Calculated properties

the reaction CHCHNCH* → CHCHN* + CH* on Al-terminated NiAl(100) / optB88-vdW//rev-vdW-DF2 (remark: the same calculation in rev-vdW-DF2 missed its lab check) / reaction barrier measured from the adsorbed reactant: 0.60 eV
reaction Ru(acac)2(CO)2* → Ru(acac)(CO)2* + acac* on Ru/Si-terminated CsCl-type RuSi(110), acac: acetylacetonate / r²SCAN+rVV10//rev-vdW-DF2 (remark: the same calculation in rev-vdW-DF2 missed its lab check; DFT didn't follow the whole path) / reaction barrier measured from the adsorbed reactant: 0.71 eV
dissociation of adsorbed Al(CH₃O)I₂ into Al(CH₃O)I* and I* on Al-terminated ZrAl₃(110) (D0₂₃ structure) / r²SCAN+rVV10//rev-vdW-DF2 (remark: the same calculation in rev-vdW-DF2 missed its lab check) / reaction barrier measured from the adsorbed reactant: 0.05 eV / apparent activation barrier, referenced to the gas-phase reactant: -3.15 eV
the reaction SiH3Cl* → SiH2Cl* + H* on Si-terminated NbSi2(10-12) precovered with 13.7 Si per nm², 1.53 nm² cell / rev-vdW-DF2 (remark: this method missed its lab check on clean surfaces' barriers; the layer has a lower arrangement that the search missed) / reaction barrier measured from the adsorbed reactant: 0.50 eV / apparent activation barrier, referenced to the gas-phase reactant: 0.11 eV
dissociation of adsorbed Al(N(CH₃)₂)3 into adsorbed Al(N(CH₃)₂)2 and N(CH₃)₂ on Al/Ru-terminated RuAl(110) / optB88-vdW//rev-vdW-DF2 (remark: the same calculation in rev-vdW-DF2 missed its lab check) / reaction barrier measured from the adsorbed reactant: 0.57 eV / apparent activation barrier, referenced to the gas-phase reactant: -2.36 eV
the reaction Ru(CH2CHCH2)2(cod)* → Ru(cyclo[CCH2CH2CHCHCH2CH2CH])(CH2CHCH2)2* + H* on Ru(0001) precovered with 10.1 H per nm², 1.59 nm² cell, cod: 1,5-cyclooctadiene / RPBE//rev-vdW-DF2 (remark: the search may have missed a lower arrangement of the layer; the reactant is unbound in this method, so this means little) / reaction barrier measured from the adsorbed reactant: 1.89 eV
MoO(OH)Br₂* → MoOBr₂* + OH* on the Mo/Si-terminated tetragonal MoSi₂(110) surface / RPBE//rev-vdW-DF2 / reaction barrier measured from the adsorbed reactant: 0.84 eV
splitting of surface-bound COOH into surface-bound CO and OH on the Si-terminated (210) face of HfSi (b shortest, a longest) / RPBE//rev-vdW-DF2 / reaction barrier measured from the adsorbed reactant: 0.23 eV